Mg₃BN₃ [P4/mmm, no. 123], (110) surface plane, 6.5 Å thin film
functional: optB88-vdW
electron affinity (EA): 3.5 eV

Ta₂Ba₃NaO₉ [P3̄m1, no. 164], neutral V_{Ta}, 45-atom supercell
functional: r2SCAN meta-GGA
density of electronic states g(E) within roughly 0.4 eV on either side of the Fermi level: 0.674 states/eV per atom

Ga₅VTi₄ [P4/mmm, no. 123], (110) surface plane, 3.9 Å thin film
functional: PBEsol+DMFT
maximum PM-phase persistent d-shell moment: 2.204 Bohr magnetons
largest instantaneous d-electron local moment: 2.792 Bohr magnetons
mass enhancement m*/m: 2.152

InZn₂Mg₃ [P4/mmm, no. 123], (110) surface plane, 4.6 Å thin film
functional: HSE06 hybrid DFT
computed energy gap: 0.0 eV

ordered KSbSe₀.₅Te₁.₅ [P1, no. 1], neutral Te_{Se}, 32-atom supercell
functional: M06-HF
computed maximum gap around the Fermi energy: 5.978 eV
computed gap between the highest occupied and lowest unoccupied levels: 5.978 eV

ordered In₀.₆Ga₀.₄Te [I4/mmm, no. 139], (110) surface plane, 6.1 Å thin film
functional: PET-MAD-S 1.6 (machine-learned potential)
surface energy: 0.2 J/m2

fergusonite TaYO₄ [C2/c, no. 15], Mo_{Ta}, 12.5% Mo-doped
functional: r2SCAN+D3(BJ)-ATM
total spin moment ms of the cell: 1 Bohr magnetons
maximum local spin moment: 0.546 Bohr magnetons

In₃Ag₃Mg [R3̄, no. 148], (0001) surface plane, 11.1 Å thin film
functional: HSE06 hybrid DFT
remark: doubtful: it includes the strain energy of another functional's geometry
surface energy: 0.9 J/m2

CdPb₂S₃ [Cmcm, no. 63]
functional: r2SCAN meta-GGA
harmonic average of the effective mass of holes over crystal directions: 0.418 m₀

LiNaSiH₆ [P312, no. 149], neutral V_{Li}, 72-atom supercell
functional: DFT (PBEsol)
total spin moment ms of the cell: 1 Bohr magnetons
maximum local spin moment: 0.056 Bohr magnetons

Ba2SrIn [I-4], (110) surface, 10.0 Å film
functional: DFT (PBEsol)
density of electronic states g(E) within roughly 0.2 eV on either side of the Fermi level: 1.406 states/eV per atom

Sc5Rh6Ga [Immm], neutral Sc vacancy (site 2 of 3), 24-atom cell, from the pure elements
functional: HSE06 hybrid DFT
remark: doubtful: it includes the strain energy of another functional's geometry
energy of formation: 3.8 eV